First-principles data

crystal	space group	functional	result
LiCaSi2	Pnma	r²SCAN	formation energy -0.5 eV/atom
K4Y3PaTe8	R-3m	r2SCAN+rVV10	magnetic moment 0.0 μB/atom